- CoNiSi4 (cobalt nickel silicide) (space group P4/mmm, tetragonal), C_i[0], relative to the pure elements, supercell of 24 atoms: PET-OMat-S (machine-learned potential) E_form 3.80 eV
- Ti2Si3C5 (space group R3m), neutral Ti vacancy (site 1 of 2), 40-atom cell, from the pure elements: WC (remark: doubtful: it includes the strain energy of another functional's geometry) E_form 7.30 eV